Computed values

r2SCAN+rVV10 gives the reaction [C4H9O3P]H* + MoCl5 → [C4H9O3P]MoCl4* + HCl at a full inhibitor layer of butylphosphonic acid (bound by BuPO3H2 + OH* → PC4H10O3* + H2O; 0.7 per nm²) on amorphous SiO2 with a methylated surface, used as a model of SiOCH, having 2.8 Si-CH3 and 1.4 OH per square nanometer (1.45 nm² cell) (remark: one patch of a glass that a learned potential made; the slab may have a lower form) a q_B(reacting H, TS) from Bader charge analysis of 0.49 e, a q_B(reacting Mo, TS) from Bader charge analysis of 2.18 e and a q_B(reacting Cl, TS) from Bader charge analysis of -0.56 e.

r²SCAN gives zinc blende AlN doped with 8.33% Lu on the cation sites (stress-free, one quasi-random Al44Lu4N48 cell) (remark: not checked against measurements) a total energy difference with respect to the wurtzite phase of 59.5 meV per formula unit.